Computed values

the gas-phase reaction BiH2(OEt) → BiH2 + OEt
functional: a collision-limit estimate on r²SCAN-D4//PBE0-D3(BJ)
remark: not checked against measurements
log10 of an upper bound on the high-pressure rate constant in s⁻¹ (200 °C): -4.6
log10 of an upper bound on the high-pressure rate constant in s⁻¹ (300 °C): -0.5
log10 of an upper bound on the high-pressure rate constant in s⁻¹ (400 °C): 2.4

Be-doped anatase TiO₂ (1 Be substituting for Ti and 1 interstitial Be per 8 formula units), lowest arrangement found, stress-free
functional: DFT-LDA
remark: the same calculation in r2SCAN+rVV10 missed its lab check; the rutile cell is partly reconstructed; these methods wrongly put other TiO2 phases below rutile
energy relative to the rutile phase: 138.3 meV per formula unit

hydroxylated monoclinic HfO2(-111), with 2.3 terminal OH and 2.3 bridging OH per nm², C atom (bonded to 3 H and Al; C-Al 1.95 Å) of intact adsorbed AlMe2Cl, coverage 0.76 per nm²
functional: PBEsol ΔSCF on r²SCAN+rVV10 geometries
remark: its lab check passed, but had no case like this
core-level C 1s binding energy (from the vacuum level of the adsorbate-free surface, calibrated to one measured line): 288.19 eV

amorphous indium gallium zinc oxide with an atomic ratio of In:Ga:Zn = 1:1:2, O atom (bonded to 2 Ga and 1 Zn; 2.17 Å from the defect) at an O vacancy (charge +2; the missing O was bonded to 2 Ga and 1 Zn; nearest metals Zn at 1.9 Å, Ga at 2.2 Å, Zn at 2.5 Å, Zn at 2.6 Å and Ga at 2.9 Å)
functional: LAK on r²SCAN geometries
remark: such values missed their lab check; a learned potential made the glass; includes a lasting rearrangement of the glass
quadrupole coupling C_Q of ¹⁷O: -4.53 MHz

amorphous indium gallium zinc oxide with an atomic ratio of In:Ga:Zn = 2:1:3, O atom (bonded to 2 In and 2 Zn; 2.81 Å from the defect) at interstitial H (charge -1; as a hydroxyl; nearest metals In at 2.5 Å, Zn at 2.7 Å, In at 2.8 Å, In at 2.8 Å and In at 3.1 Å)
functional: r²SCAN
remark: such values missed their lab check; a learned potential made the glass; it may ionize in a larger cell; metals trap two of the electrons, and in HSE06 such forms are almost never as stable as charge +1; includes a lasting rearrangement of the glass
quadrupole coupling C_Q of ¹⁷O: 1.08 MHz
field-gradient asymmetry η: 0.84

zincblende GeSi (F4̄3m), C interstitial
functional: r²SCAN with HSE06 band edges
remark: a lower state may be missing; such peaks were too low in GaN
emission peak if radiative (electron capture at charge +1): 0.60 eV

H₂S adsorbate on a fluorinated m-ZrO₂(1̄11) slab, 18.0 F atoms/nm², coverage 0.75 per nm², intact
functional: RPA+rSE@PBEsol//r²SCAN+rVV10
remark: not checked against measurements; the surface is metastable, as it has a lower form; a bond of the surface opens
adsorption energy (negative if bound): -0.63 eV

HCOO_ads on molybdenum (111)
functional: rev-vdW-DF2
net Bader charge on the adsorbate: -0.76 e
work function change on adsorption (one adsorbate per 1.2 nm²): -0.28 eV
highest harmonic wavenumber of the adsorbate: 2975 cm-1